DFT results

| compound | case | functional | remark | result |
|---|---|---|---|---|
| unsupported 8-cation-layer (011) slab cleaved from ferroelectric o-Hf0.5Zr0.5O2 (Pca21) | polar axis c, Hf and Zr in alternate planes, with 1 × (O added as a peroxide) on each face per 37 Å² cell, faces named by its polarization as cut | PBEsol on r²SCAN+rVV10 geometries | not checked against measurements; the film left that phase as it relaxed, and what it became depends on the search; the bare film is only metastable | energy change from the bare film (per O added as a peroxide, taking up O2, negative if favorable) -0.889 eV |
| antipolar Pbca ZrO2 (100) slab in vacuum (6 cation layers) | indexed on a 10.1 × 5.3 × 5.1 Å cell, with 1 × (O replaced by 2 Cl) on each face per 27 Å² cell | HSE06 on r²SCAN+rVV10 geometries | not checked against measurements; the bare film is only metastable | energy change from the bare film (per O replaced by 2 Cl, taking up HCl and giving off H2O, negative if favorable) -1.351 eV; change in ionisation energy from the bare film (from the bulk band edge, mean of both faces) 1.27 eV |